First-principles data

gaseous Ir(C5Me5)(C2H4), name: (ethylene)(pentamethylcyclopentadienyl)iridium / ωB97X-D3(BJ) / net atomic charge of iridium in the Hirshfeld scheme: 0.14 e / Hirshfeld charge on the pentamethylcyclopentadienyl ligand: 0.10 e / sum of Hirshfeld atomic charges over the ethylene ligand: -0.23 e
gaseous IrCl2⁺, quintet, cation of: iridium dichloride / ωB97X-D3(BJ) / net atomic charge of iridium in the Hirshfeld scheme: 0.79 e / Hirshfeld charge on each Cl atom: 0.10 e / net Hirshfeld spin population at the Ir site: 3.00 / Hirshfeld N_α − N_β for each Cl atom: 0.50
gaseous IrBr(CO)2⁺, doublet, cation of: bromodicarbonyliridium / ωB97X-D3(BJ) / net atomic charge of iridium in the Hirshfeld scheme: 0.42 e / net atomic charge of bromine in the Hirshfeld scheme: 0.11 e / least positive net Hirshfeld charge on one coordinated CO: 0.23 e / most positive carbonyl ligand charge (Hirshfeld): 0.24 e / net Hirshfeld spin population at the Ir site: 0.69 / net Hirshfeld spin population at the Br site: 0.27
gaseous Ir(OH)2⁺, singlet, cation of: dihydroxoiridium / ωB97X-D3(BJ) / net atomic charge of iridium in the Hirshfeld scheme: 0.58 e / Hirshfeld charge on each OH ligand: 0.21 e
gaseous IrOF, name: fluorooxoiridium / ωB97X-D3(BJ) / net atomic charge of iridium in the Hirshfeld scheme: 0.30 e / net atomic charge of oxygen in the Hirshfeld scheme: -0.13 e / net atomic charge of fluorine in the Hirshfeld scheme: -0.17 e
gaseous IrCl2Br2, name: dibromodichloroiridium / ωB97X-D3(BJ) (remark: a ground state's spin is unsure) / net atomic charge of iridium in the Hirshfeld scheme: 0.32 e / Hirshfeld charge on each Cl atom: -0.14 e / Hirshfeld charge on each Br atom: -0.03 e / net Hirshfeld spin population at the Ir site: 0.62 / Hirshfeld N_α − N_β for each Cl atom: 0.14 / Hirshfeld N_α − N_β for each Br atom: 0.05
gaseous IrF2Cl⁻, doublet, anion of: chlorodifluoroiridium / ωB97X-D3(BJ) (remark: a ground state's spin is unsure) / net atomic charge of iridium in the Hirshfeld scheme: 0.06 e / Hirshfeld charge on each F atom: -0.36 e / net atomic charge of chlorine in the Hirshfeld scheme: -0.33 e / net Hirshfeld spin population at the Ir site: 0.86 / Hirshfeld N_α − N_β for each F atom: 0.07 / net Hirshfeld spin population at the Cl site: -0.01
gaseous Ir(OMe)2, name: dimethoxoiridium / ωB97X-D3(BJ) (remark: a ground state's spin is unsure) / net atomic charge of iridium in the Hirshfeld scheme: 0.10 e / q_Hirshfeld per OCH₃ ligand: -0.05 e / net Hirshfeld spin population at the Ir site: 0.75 / spin population on each methoxido ligand from Hirshfeld analysis: 0.13
gaseous Ir(MeCp)(cod)⁺, doublet, cation of: (1,5-cyclooctadiene)(methylcyclopentadienyl)iridium / ωB97X-D3(BJ) / net atomic charge of iridium in the Hirshfeld scheme: 0.28 e / MeCp Hirshfeld charge: 0.37 e / Hirshfeld charge on the 1,5-cyclooctadiene ligand: 0.35 e / net Hirshfeld spin population at the Ir site: 0.50 / Hirshfeld-partitioned spin population of the methylcyclopentadienide ligand: 0.26 / Hirshfeld spin population on the 1,5-cyclooctadiene ligand: 0.25
gaseous IrMe(CO)3⁻, doublet, anion of: tricarbonyl(methyl)iridium / ωB97X-D3(BJ) / net atomic charge of iridium in the Hirshfeld scheme: -0.14 e / net Hirshfeld charge on the Me ligand: -0.26 e / least positive net Hirshfeld charge on one coordinated CO: -0.21 e / most positive carbonyl ligand charge (Hirshfeld): -0.18 e / net Hirshfeld spin population at the Ir site: 0.14 / CH3 spin population (Hirshfeld): 0.04
gaseous Ir(CO)3, name: tricarbonyliridium / ωB97X-D3(BJ) / net atomic charge of iridium in the Hirshfeld scheme: -0.03 e / least positive net Hirshfeld charge on one coordinated CO: 0.00 e / most positive carbonyl ligand charge (Hirshfeld): 0.02 e / net Hirshfeld spin population at the Ir site: 0.59 / minimum Hirshfeld spin population of an individual coordinated CO: 0.05 / max Hirshfeld ρ_spin on one CO ligand: 0.18
gaseous Ir(Me-amd)(C2H4)⁻, doublet, anion of: (N,N'-dimethylacetamidinato)(ethylene)iridium / ωB97X-D3(BJ) / net atomic charge of iridium in the Hirshfeld scheme: -0.03 e / Hirshfeld charge on the N,N'-dimethylacetamidinato ligand: -0.44 e / sum of Hirshfeld atomic charges over the ethylene ligand: -0.53 e / net Hirshfeld spin population at the Ir site: 0.96 / Hirshfeld spin population on the N,N'-dimethylacetamidinato ligand: 0.04 / Hirshfeld spin population on the ethylene ligand: -0.01
gaseous IrO2Br2⁺, singlet, cation of: dibromodioxoiridium / ωB97X-D3(BJ) / net atomic charge of iridium in the Hirshfeld scheme: 0.76 e / Hirshfeld charge on each O atom: -0.07 e / Hirshfeld charge on each Br atom: 0.19 e
gaseous Ir(OH)2, name: dihydroxoiridium / ωB97X-D3(BJ) (remark: a ground state's spin is unsure) / net atomic charge of iridium in the Hirshfeld scheme: 0.17 e / Hirshfeld charge on each OH ligand: -0.09 e / net Hirshfeld spin population at the Ir site: 0.82 / Hirshfeld spin density on each hydroxide ligand: 0.09
gaseous IrCp(C2Me2)⁻, doublet, anion of: (2-butyne)(cyclopentadienyl)iridium / ωB97X-D3(BJ) / net atomic charge of iridium in the Hirshfeld scheme: -0.04 e / Hirshfeld partial charge on the cyclopentadienyl (Cp) ligand: -0.50 e / Hirshfeld charge on the 2-butyne ligand: -0.46 e / net Hirshfeld spin population at the Ir site: 0.68 / Hirshfeld spin population on the Cp ligand: 0.16 / Hirshfeld spin population on the 2-butyne ligand: 0.15
gaseous IrOF3, name: trifluorooxoiridium / ωB97X-D3(BJ) / net atomic charge of iridium in the Hirshfeld scheme: 0.70 e / net atomic charge of oxygen in the Hirshfeld scheme: -0.09 e / least positive Hirshfeld charge at a single F center: -0.21 e / most positive Hirshfeld charge on a single F atom: -0.18 e
gaseous IrS3⁻, triplet, anion of: iridium trisulfide / ωB97X-D3(BJ) / net atomic charge of iridium in the Hirshfeld scheme: 0.01 e / Hirshfeld charge on each S atom: -0.34 e / net Hirshfeld spin population at the Ir site: 0.80 / Hirshfeld N_α − N_β for each S atom: 0.40
gaseous IrF2Cl⁺, quartet, cation of: chlorodifluoroiridium / ωB97X-D3(BJ) (remark: a ground state's spin is unsure) / net atomic charge of iridium in the Hirshfeld scheme: 0.86 e / Hirshfeld charge on each F atom: -0.08 e / net atomic charge of chlorine in the Hirshfeld scheme: 0.30 e / net Hirshfeld spin population at the Ir site: 1.95 / Hirshfeld N_α − N_β for each F atom: 0.28 / net Hirshfeld spin population at the Cl site: 0.50
gaseous IrBr(CO), name: bromo(carbonyl)iridium / ωB97X-D3(BJ) / net atomic charge of iridium in the Hirshfeld scheme: 0.30 e / net atomic charge of bromine in the Hirshfeld scheme: -0.29 e / charge on the carbonyl ligand from Hirshfeld population analysis: -0.01 e / net Hirshfeld spin population at the Ir site: 1.97 / net Hirshfeld spin population at the Br site: 0.01 / unpaired spin population on the carbon monoxide ligand from Hirshfeld analysis: 0.02
gaseous IrF2Cl2, name: dichlorodifluoroiridium / ωB97X-D3(BJ) / net atomic charge of iridium in the Hirshfeld scheme: 0.51 e / Hirshfeld charge on each F atom: -0.18 e / Hirshfeld charge on each Cl atom: -0.07 e / net Hirshfeld spin population at the Ir site: 2.00 / Hirshfeld N_α − N_β for each F atom: 0.21 / Hirshfeld N_α − N_β for each Cl atom: 0.29
gaseous Ir(MeCp)(C4H6)⁻, doublet, rearranged, anion of: (butadiene)(methylcyclopentadienyl)iridium / ωB97X-D3(BJ) (remark: the ion is at best metastable) / net atomic charge of iridium in the Hirshfeld scheme: 0.02 e / net Hirshfeld spin population at the Ir site: 0.72
gaseous IrOCl2⁺, singlet, cation of: dichlorooxoiridium / ωB97X-D3(BJ) / net atomic charge of iridium in the Hirshfeld scheme: 0.68 e / net atomic charge of oxygen in the Hirshfeld scheme: 0.02 e / Hirshfeld charge on each Cl atom: 0.15 e
gaseous IrCp(CO)(SMe2), name: carbonyl(cyclopentadienyl)(dimethyl sulfide)iridium / ωB97X-D3(BJ) / net atomic charge of iridium in the Hirshfeld scheme: -0.04 e / Hirshfeld partial charge on the cyclopentadienyl (Cp) ligand: -0.04 e / charge on the carbonyl ligand from Hirshfeld population analysis: -0.16 e / Hirshfeld charge on the dimethyl sulfide ligand: 0.23 e
gaseous IrI(CO)3⁻, doublet, anion of: tricarbonyliodoiridium / ωB97X-D3(BJ) / net atomic charge of iridium in the Hirshfeld scheme: -0.12 e / net atomic charge of iodine in the Hirshfeld scheme: -0.40 e / q_Hirshfeld per CO ligand: -0.16 e / net Hirshfeld spin population at the Ir site: 0.31 / net Hirshfeld spin population at the I site: 0.10 / minimum Hirshfeld spin population of an individual coordinated CO: 0.18